cubic Mg3N2; r2SCAN meta-GGA; crystallographic density Dx: 2.74 g cm⁻³; energy relative to the most stable decomposition products: -366 meV/atom; cohesive energy of the solid: 3.86 eV per atom; vs measured: density = 2.712 g/cm³ (298 K), cohesive energy = 442.96 kcal/mol (enthalpy of atomisation at 298.15 K)
BiAlTeO6 (space group P-31c, No. 163); r2SCAN meta-GGA; crystallographic density Dx: 6.81 g cm⁻³; energy relative to the most stable decomposition products: -12 meV/atom; cohesive energy of the solid: 4.63 eV per atom